| Formula | Space group | System | Method | Remark | Calculated band-gap energy [eV] | experiment |
|---|---|---|---|---|---|---|
| CdCo2P2 | I4/mmm | - | HSE06 | - | 0.0 | - |
| NbWTa2Si4 | Pmm2 | - | optB88-vdW | - | 0.0 | - |
| Si3Ge2Sn | I-4m2 | ε_[001] = -1.2%, uniaxial | vdW-DF3-opt2 | doubtful: the gap is so narrow that the bands may be crossed or inverted | 0.1 | - |
| LuY2Cu | P4/mmm | - | HSE06 | - | 0.0 | - |
| 3R-WS2 | R3m | at 3 GPa | HSE06+D3(BJ) | - | 1.3 | WS2 (3R, R3m) at ambient pressure: optical gap 2.07 eV |
| chalcopyrite copper gallium diselenide | I-42d | under 2 GPa | LDA | - | 0.3 | CuGaSe2 (chalcopyrite, I-42d) at ambient pressure: band gap 1.68 eV |
| Sn3Si6C | Imm2 | biaxially strained by +3% in the (001) plane | HSE06 | - | 0.0 | - |
| cuprous chromite (CuCrO2) | Cmcm | ε_[100] = -3%, uniaxial | PBEsol | - | 1.0 | unstrained CuCrO2 (R-3m): band gap 3.2 eV |
| Hf2SSe2Te | P3m1 | ε_[11-20] = +0.75%, uniaxial | HSE06+D3(BJ) | - | 0.0 | - |
| Sc2O2Se | P-3m1 | ε_[0001] = -2%, uniaxial | LDA | - | 1.1 | - |
| MgTl2SiTe4 | I-42m | uniaxially strained by +3% along [100], zero transverse strain | HSE06 | - | 1.2 | - |
| Be2Hg2STe3 | Pmm2 | - | PBEsol+D3(BJ) | - | 0.2 | - |